DFT results

hybrid DFT (HSE06) run on Si vacancy near the SiO2/4H-SiC interface on the polar faces (model 3), 5.8 Å into the 4H-SiC from interface 1, the Si face, (0001), of 4H-SiC against SiO2, at a site bonded to 4 C (remark: one site in one model; one charge is only metastable; this method missed its lab check) finished: trap energy E_T − E_V for the -3/-4 transition, with E_V of 4H-SiC = 3.48 eV, E_CBM − ε(-3/-4) in 4H-SiC = -0.34 eV, E_t − E_v (-3/-4), a-SiO2 = 5.92 eV, (-3/-4) charge transition level below the CBM of amorphous SiO2 = 1.55 eV